Calculations on a vacancy on the As sublattice in cubic aluminum arsenide (M_tot = 1 μ_B at q = +2, M_tot = 0 μ_B at q = +1) with r2SCAN (remark: one charge is never the lowest (negative U); other motions may carry the capture; from an extrapolated curve; such barriers missed their lab check, and real ones can be far lower) yield an Eb (Marcus), electron capture, q = +2 of 0.58 eV. With PBEsol on HSE06 geometries, we obtain for Al on Ti's site next to N on O's site in anatase TiO2 (I41/amd) (charge +1, spin 1/2, about Cs symmetry, nucleus: O with 1 Al at 1.89 Å and 2 Ti at 1.90 to 1.96 Å, 2.66 Å from the atom with the most spin, mean of 2 alike) a ¹⁷O isotropic hyperfine coupling constant of -9.92 MHz, an anisotropic ¹⁷O hyperfine coupling constant b (A∥ = a + 2b) of -2.15 MHz, an electric quadrupole interaction constant eQV_zz/h of O-17 of -0.90 MHz and a spin density integrated over the atom's Voronoi cell of 0.014 electrons. With ωB97X-D3(BJ), we obtain for the exchange reaction WBr₅(g) + SiH₂Cl₂(g) → WHBr₄(g) + SiHBrCl₂(g) a ΔS_rxn at 298 K and 1 bar of 15.2 J/(mol K) and a change in zero-point energy on reaction of 0.8 kJ mol⁻¹. Calculations on Ta in an interstitial position in alpha-aluminium oxide (minimum-energy configuration at every charge state) with HSE06 (remark: the same atoms are lower as another defect; a doubtful state; not checked against measurements) yield a relaxation volume in charge state +4 with the Fermi level at the valence band maximum of 25.6 Å³ and a defect relaxation volume in charge state +4 at EF = E_CBM of 58.4 Å³. Calculations on a Ga atom (bonded to 4 O; 3.82 Å from the defect) at an O vacancy (charge 0; the missing O was bonded to 2 In and 2 Ga; nearest metals In at 1.9 Å, Ga at 1.9 Å, Ga at 2.4 Å, In at 2.4 Å and In at 3.6 Å) in In-Ga-Zn oxide (amorphous, 2:3:1 metal atomic ratio) with r2SCAN (remark: such values missed their lab check; a learned potential made the glass) yield a gallium-71 quadrupolar coupling C_Q of -12.2 MHz and a quadrupolar asymmetry parameter ηQ of 0.87. With HSE06 ΔSCF, we obtain for an N atom (bonded to 1 Al at 1.90 Å and 3 Ga at 1.94 to 1.98 Å; 3.2 Å from the defect's centre; 6.0 Å into the Al0.25Ga0.75N from the interface at the Ga face (0001) of GaN) at an N vacancy (charge +1; 6.1 Å into the Al0.25Ga0.75N from the interface at the Ga face (0001) of GaN) in a stack of fully strained Al₀.₂₅Ga₀.₇₅N on (0001) GaN (remark: atoms' shifts narrowly missed their lab check; one small model of the interface; the alloy is an ordered stand-in) a defect-induced shift in the N 1s binding energy of the same atom of 0.42 eV. With LAK on r2SCAN geometries, we obtain for an O atom (bonded to 3 Ga and 1 Zn; to 3 Ga without the defect; 2.64 Å from the defect) at an O vacancy holding two H (charge +2; as one H on metal and a hydroxyl; the missing O was bonded to 2 Ga and 1 Zn; nearest metals Zn at 1.7 Å, Ga at 1.8 Å, Ga at 3.0 Å, Ga at 3.1 Å and Ga at 3.6 Å) in amorphous Ga-Zn oxide (Ga:Zn = 1:1) (remark: such values missed their lab check; a learned potential made the glass; includes a lasting rearrangement of the glass) a ¹⁷O quadrupolar coupling constant C_Q of 2.71 MHz. Calculations on the bond-breaking step CH₃CH(CH₃)OH* → CH₃C(CH₃)OH* + H* on chlorine-precovered iridium (111), 7.8 Cl nm⁻² (surface cell area 1.03 nm²) with harmonic transition-state theory on optB88-vdW//rev-vdW-DF2 (remark: the same calculation in rev-vdW-DF2 missed its lab check on clean surfaces' barriers; the layer rearranges into a higher form than its reference, and a lower one may exist; the barrier may be too high, as the path starts above the reactants' lowest state; the search may have missed a lower arrangement of the layer; the barrier may be too low, as DFT didn't follow the whole path; may be too fast, as any rise to the separated fragments isn't counted) yield a base-10 logarithm of the forward reaction rate constant in s⁻¹ at 200 °C of 6.6, a base-10 logarithm of the forward reaction rate constant in s⁻¹ at 300 °C of 7.8 and a base-10 logarithm of the forward reaction rate constant in s⁻¹ at 400 °C of 8.6. With r2SCAN ΔSCF on r2SCAN+rVV10 geometries, we obtain for a B atom (bonded to 3 Cl, and to O of the surface) of intact adsorbed BCl3 on aminated monoclinic HfO2(001), with 3.8 bridging NH2 and 3.8 bridging OH per nm² (coverage 0.95 per nm²) (remark: not checked against measurements; the surface is metastable, as it has a lower form) a XPS chemical shift of B 1s vs. B bonded to 3 Cl in BCl₃(g) of -2.69 eV, a ΔBE_initial(B 1s) vs. B bonded to 3 Cl in BCl₃(g) of -1.29 eV and a screening contribution to the B 1s binding energy shift with respect to B bound to 3 Cl atoms in gaseous BCl₃ of -1.40 eV. Calculations on the product complex of the gas-phase protolysis Ru(Me-amd)2(CO)2 + HI → Ru(Me-amd)I(CO)2 + HMe-amd (singlet; HMe-amd: N,N'-dimethylacetamidine, Me-amd: N,N'-dimethylacetamidinate) with PBE0-D3(BJ)//ωB97X-D3(BJ) (remark: not checked against measurements) yield a ΔH_298 with respect to the isolated reactants of -156.9 kJ mol⁻¹. Calculations on one Mn adatom on strained Cu(111) (εxx = εyy = +1.5%) with transition-state theory on r2SCAN+rVV10 (remark: not checked against measurements; only a scale, as the barrier is under 3 kT) yield a single-path hopping rate in the most favorable direction at 25 °C of 5e+11 s⁻¹, a single-path hopping rate in the most favorable direction at 100 °C of 6.3e+11 s⁻¹, a single-path hopping rate in the most favorable direction at 250 °C of 8.2e+11 s⁻¹ and a single-path hopping rate in the most favorable direction at 400 °C of 9.5e+11 s⁻¹. With RPBE//r2SCAN+rVV10, we obtain for the removal of one surface atom as GaF3(g) on GaN(101̄0) terminated by one NH₂ per top Ga and one H per top N, after NH₂→F substitution of 4.1 per nm² (0.99 nm² surface cell) (remark: not checked against measurements; an upper bound) an energy required for removal at the least strongly held site found, any ligands being taken from the surface of 5.59 eV. With RPBE//r2SCAN+rVV10, we obtain for the etch step (*N)3Si(OH) + H2O(g) → (*N)2Si(OH)2 + *NH (H2O breaking the Si-N back bond) on amorphous Si3N4 with 4.3 NH2 and 4.3 NH per nm² (at the Si that starts bonded to O at 1.65, N at 1.74, N at 1.75 and N at 1.77 Å, whose 1.77 Å bond breaks, 1.16 nm² cell) (remark: r2SCAN+rVV10 missed its lab check on barriers; a lower path may exist; its edge-sharing tetrahedra may be unusually reactive; one patch of a glass that a learned potential made; one site of one small amorphous model; the surface is metastable, as it has a lower form) an activation barrier relative to the adsorbed reactants of 2.28 eV, a transition state energy ETS referenced to the free reactants of 2.15 eV and an activation energy of the reverse reaction of 1.01 eV. Calculations on the transition state of the gas-phase abstraction Mo((CH3)3CN)2Cl2 + SiCl3 → Mo((CH3)3CN)2Cl + SiCl4 (doublet path) with ωB97X-D3(BJ) yield a length of the breaking Mo–Cl bond of 2.43 Å, a bond order (Mayer) of the Mo–Cl bond undergoing cleavage of 0.60, a d(Si–Cl) of the forming bond of 2.36 Å and a forming-bond Si-Cl Mayer BO of 0.60. With PBEsol on HSE06 geometries, we obtain for the Ca-Ga pair (Ca_Al–Ga_Al) in wurtzite aluminum nitride (charge 0, spin 1/2, about C1 symmetry, nucleus: Ga with 4 N at 1.91 to 1.95 Å, part of the defect, 1.95 Å from the atom with the most spin) (remark: the isotropic part lacks core polarization) a Fermi contact term for ⁶⁹Ga of -67.3 MHz and an axial hyperfine coupling constant b of ⁶⁹Ga (with A∥ = a + 2b) of 3.32 MHz. Calculations on a Zr atom (bonded to 1 H at 2.04 Å and 6 O at 2.05 to 2.28 Å; bonded to the added H; 1.4 Å into the orthorhombic Hf0.5Zr0.5O2 from the interface) at an O vacancy with added 2 H (charge 0; 0.3 Å into the amorphous SiO2 from the interface) in a stack of orthorhombic-phase (100) Hf₀.₅Zr₀.₅O₂ on top of a-SiO₂ with HSE06 ΔSCF (remark: atoms' shifts narrowly missed their lab check; one small model of the interface; the alloy is an ordered stand-in; atoms move off their sites) yield a zirconium 3d binding-energy shift relative to the mean line inside defect-free orthorhombic Hf₀.₅Zr₀.₅O₂ of 0.16 eV. Calculations on the reaction O-Ta(NMe2)4* + O3 → O-Ta(NMe2)3(NMeCH2-OOOH)* (oxidant's insertion; following O-H* + Ta(NMe2)5 → O-Ta(NMe2)4* + HNMe2; the grafted Ta is bonded to one O of the surface) on hydroxylated α-cristobalite SiO₂(101) with 4.9 single silanols per nm² (1.63 nm² surface cell) with rev-vdW-DF2//r2SCAN+rVV10 (remark: not checked against measurements; a higher saddle may lie on the way; a spin crossing wasn't calculated; an electron probably moves on adsorption; its electronic state is in doubt; one determinant describes ozone poorly; the surface has already gained unpaired spins) yield a forward barrier, highest climb from a minimum to a saddle point of 0.42 eV. With rev-vdW-DF2, we obtain for an ordered monolayer of the phosphonic acid C8H19O3P (R-PO(OH)2 → RPO3H* + H*, R = octyl, H* on a surface anion) on bare tetragonal SrTiO3(001), TiO2-ended (remark: this kind of calculation missed its lab check; at one density or more, a proton has passed between the heads, so the equation gives their average form) an optimal packing density among 2.2, 3.3 and 4.95 (lowest energy per molecule) of 3.30 molecules/nm². With rev-vdW-DF2, we obtain for the reaction AlH(CH₃)₂* → AlH(CH₃)* + CH₃* on Al/Ni-terminated NiAl(110) precovered with 3.7 (Cp) per nm² (surface cell area 1.64 nm²) (remark: this method missed its lab check on clean surfaces' barriers; the barrier may be far too high, as the path may not begin at the reactant's lowest pose; the clean surface's cell may differ in width) a transition-state energy relative to that on the clean surface, both referenced to the gas phase of 0.64 eV. Calculations on Mn on the In site in bixbyite indium sesquioxide (#206) (site In (C2), q = +1, 3 unpaired electrons, free-carrier scattering off, N_def = 1×10²⁰/cm³, T = 300 K, relaxation-time approximation) with r2SCAN + T-matrix and Boltzmann transport (remark: this method missed its lab check on dopants that give free carriers; the defect's scattering is probably a little low; leaves out scattering by the defect's spin or reorientation) yield a frequency below which phonons contribute 50% of κL of 1.5 THz and a phonon MFP at 50% thermal conductivity accumulation of 130 nm. Calculations on an O atom (bonded to 3 In and 1 Zn at 1.96 to 2.36 Å) in amorphous In-Ga-Zn oxide (In:Ga:Zn = 3:1:1) (defect-free, quenched sample 5) with LAK on r2SCAN geometries (remark: such values missed their lab check; a learned potential made the glass) yield a ¹⁷O quadrupolar coupling constant C_Q of -2.10 MHz. Calculations on CH₂NCH₂ on η2-CuAl(001) with mixed Al/Cu termination (cell axes ordered b < c < a) with rev-vdW-DF2 (remark: this method missed its lab check) yield a formation energy E_f with respect to gaseous CH₄, NH₃ and H₂ of 1.47 eV. With r2SCAN+rVV10, we obtain for isolated Ag_ad on pseudomorphic Ag_2ML/Pt(111) (remark: this method missed its lab check on metal adatoms; the slab's magnetism may be an artefact; the added element's arrangement is assumed) an energy of adsorption from the free atom (negative for stable adsorption) of -2.466 eV. With r2SCAN, we obtain for an In atom (with a share of the trapped electrons; neighbours O at 2.19, 2.21, 2.26, 2.29 and 2.44 Å; nearest metal Ga at 2.58 Å; 2.74 Å from the defect) at interstitial H (charge -1; as a hydroxyl; nearest metals Ga at 2.4 Å, In at 2.7 Å, Ga at 2.8 Å, Ga at 3.1 Å and Ga at 3.2 Å) in amorphous InGaO_x (In/Ga = 1/2) (remark: such values missed their lab check, which had only other elements; a learned potential made the glass; metals trap two of the electrons, and in HSE06 such forms are almost never as stable as charge +1; includes a lasting rearrangement of the glass) a quadrupole coupling constant C_Q of ¹¹⁵In of -177 MHz and a quadrupolar asymmetry parameter ηQ of 0.79. Calculations on interstitially incorporated Ir in amorphous Ta₃N₅ (charge state q = +2, electron chemical potential at midgap, average over the cells' most stable sites) with r2SCAN (remark: not checked against measurements; a learned potential made the glass; charge or spin leaves the guest in some cells) yield a solution energy with respect to elemental bulk Ir of 0.30 eV and a solution energy with a gas-phase Ir atom as reference of -6.80 eV. With HSE06, we obtain for Au on Si's site next to interstitial C in diamond cubic Si (Fd-3m) (in its lowest form at each charge) (remark: the spin is unsure) a lowest principal value of the force dipole tensor at defect charge q = 0 (positive when it dilates the crystal) of -6.7 eV, a second-largest principal component of the elastic dipole tensor for charge state 0 (positive if the defect expands the lattice) of 4.4 eV and a largest eigenvalue of the defect force-dipole tensor at charge 0 (positive when the defect expands the lattice) of 15.2 eV. With LAK on r2SCAN geometries, we obtain for InGaZnO4 (R3m) with Te on 11.1% of the Ga sites (1.4×10²¹ cm⁻³) (crystal with Ga and Zn in separate layers, periodic array of neutral dopants, at the undoped r2SCAN lattice, site symmetry m, no spin-orbit coupling) (remark: not checked against measurements) a theoretical bandgap of the undoped material of 1.981 eV. With r2SCAN+rVV10, we obtain for Pca2₁ Hf₀.₅Zr₀.₅O₂ with Y on 12.5% and W on 6.25% of the cation sites (fully relaxed at zero stress, one Hf₁₃Zr₁₃Y₄W₂O₆₄ special quasirandom structure, uniform switching path that exchanges the polar and spacer layers) (remark: this method missed its lab check; real films switch at far lower fields) an Ec (intrinsic, max. path slope, forward) of 11.7 MV/cm and a homogeneous-switching coercive field from the path's steepest slope, backward of 6.7 MV/cm. Calculations on Ag on Zn's site next to Al on Zn's site in wurtzite ZnO (P63mc) (in its lowest form at each charge) with HSE06 (remark: not checked against measurements) yield a (+1/0) charge transition level above the VBM at -1.5% hydrostatic volume change of 0.772 eV, a (+1/0) charge transition level above the VBM at +1.5% hydrostatic volume change of 0.774 eV, a Fermi level above EV at which the stable charge state changes between +1 and 0, with +2% biaxial strain in the (001) plane of 0.898 eV, a CTL (+1/0) from the valence band edge at -1% strain, [100] uniaxial loading, most favourable orientation of 0.749 eV and a CTL (+1/0) from the valence band edge at +1% strain, [100] uniaxial loading, most favourable orientation of 0.785 eV. Calculations on a free-standing 2.08 nm thick (0001) film of Pt2Al3 (P-3m1) (20 atomic layers, both faces Al-terminated and cut 0.97 Å above the next Pt layer, 300 K, current along [1-100]) with RPBE on rescaled r2SCAN geometries (remark: not checked against measurements) yield a ballistic conductance per unit width for a Fermi level shift of -0.2 eV of 13.9 G₀/nm, a ballistic conductance per unit width for a Fermi level shift of -0.1 eV of 13.0 G₀/nm, a ballistic conductance per unit width for a Fermi level shift of +0.1 eV of 11.4 G₀/nm and a ballistic conductance per unit width for a Fermi level shift of +0.2 eV of 10.8 G₀/nm. With LAK on r2SCAN geometries, we obtain for an O atom (bonded to 3 In and 1 Zn; 2.39 Å from the defect) at an O vacancy (charge 0; the missing O was bonded to 3 In and 1 Zn; nearest metals Zn at 1.5 Å, In at 2.1 Å, In at 2.1 Å, In at 2.6 Å and In at 3.5 Å) in In-Ga-Zn oxide (amorphous, 2:1:1 metal atomic ratio) (remark: such values missed their lab check; a learned potential made the glass; it may ionize in a larger cell; the sign means little, as η is near 1) a ¹⁷O quadrupolar coupling constant C_Q of -3.43 MHz. With r2SCAN, we obtain for one La interstitial in porous carbon-doped oxide (SiCOH) with a methyl-to-Si ratio of 2/3 (net charge +1, mean of per-cell minimum-energy sites) (remark: the glass is a bond-switching model) a Bader charge of La of 2.17 e and a total spin moment M_tot of 0.0 μB.